| Crystal | Space group | Case | Theory | Remark | Substitution energy [eV] |
|---|---|---|---|---|---|
| As2Te3 | P-1, triclinic | substitutional Bi on the As site (3-fold site), substitution level 1/20 | MS1 | doubtful: it includes the strain energy of another functional's geometry | -0.36 |